Compound  Symmetry  Functional  Average electron effective mass [m₀]
BaBiFSe₂  P4/nmm, tetragonal  GLLB-SC  0.18